Calculations on Al2W3N6 (P63/mcm) with r²SCAN yield a rigidity modulus of 216 GPa and a modulus of elasticity in tension of 523 GPa.
Calculations on NbMnB2 (Pnma, No. 62) with r²SCAN yield a rigidity modulus of 179 GPa and a modulus of elasticity in tension of 434 GPa.
With r2SCAN+rVV10, we obtain for Sc2GeSe4 (Fd-3m, No. 227) a rigidity modulus of 8 GPa and a modulus of elasticity in tension of 24 GPa.
Calculations on FeTaO4 (I4_1/a, No. 88) with r²SCAN yield a rigidity modulus of 51.4 GPa and a modulus of elasticity in tension of 143 GPa.
Calculations on La2Cr2O5 (P4_2/m, No. 84) with r2SCAN+U yield a rigidity modulus of 55 GPa and a modulus of elasticity in tension of 145 GPa.
With r²SCAN, we obtain for MnTaN (P4/nmm, No. 129) a rigidity modulus of 104 GPa and a modulus of elasticity in tension of 266 GPa.
With r²SCAN, we obtain for Co2TiSi (P6_3/mmc, No. 194) a rigidity modulus of 105 GPa and a modulus of elasticity in tension of 264 GPa.
With GGA-PBEsol, we obtain for CoNi (P-3m1, No. 164) a rigidity modulus of 120 GPa and a modulus of elasticity in tension of 308 GPa. In experiments on CoNi (fcc, Fm-3m), the shear modulus is 69.6 GPa and the Young's modulus is 183.4 GPa (tensile test).
With r2SCAN+rVV10, we obtain for CsBi (P2_12_12_1, No. 19) a rigidity modulus of 4 GPa and a modulus of elasticity in tension of 12 GPa.
Calculations on ThC (P6_3/mmc, No. 194) with r²SCAN yield a rigidity modulus of 45 GPa and a modulus of elasticity in tension of 121 GPa.
With r²SCAN, we obtain for TbPtIn (P-62m) a rigidity modulus of 34 GPa and a modulus of elasticity in tension of 93 GPa.
With r²SCAN, we obtain for Ti3MoAl2 (Cmmm, No. 65) a rigidity modulus of 68.9 GPa and a modulus of elasticity in tension of 178 GPa.
With r²SCAN, we obtain for YFe10Ge2 (I4/mmm, No. 139) a rigidity modulus of 38 GPa and a modulus of elasticity in tension of 104 GPa.
Calculations on Pt2Cr3O7 (P3, No. 143) with r²SCAN yield a rigidity modulus of 91 GPa and a modulus of elasticity in tension of 239 GPa.
Calculations on Zr4TaNbN6 (P-6m2) with r²SCAN yield a rigidity modulus of 175 GPa and a modulus of elasticity in tension of 435 GPa.
With r2SCAN+U, we obtain for Mn3CrO6 (Ia-3, No. 206) a rigidity modulus of 84 GPa and a modulus of elasticity in tension of 219 GPa.